Simulation summary

splitting of chemisorbed BF into boron and fluorine adatoms on Mo(110) pre-covered by boron at 23.2 atoms/nm², slab area 1.12 × 10⁻¹⁴ cm² per cell | rev-vdW-DF2 (remark: the barrier may be too high, as the path starts above the reactants' lowest state) | B–F distance in the transition state, breaking bond: 1.76 Å | ν‡ (magnitude of the imaginary frequency, fixed slab): 235 cm-1 | q_Bader(ads) at the TS: -0.72 e | ZPE correction to Ea,fwd: -0.02 eV
loss of one F atom from adsorbed BF₂ to the Ir(111) surface, leaving BF* and F* | rev-vdW-DF2 | B–F distance in the transition state, breaking bond: 2.18 Å | ν‡ (magnitude of the imaginary frequency, fixed slab): 233 cm-1 | q_Bader(ads) at the TS: -0.20 e | ZPE correction to Ea,fwd: -0.05 eV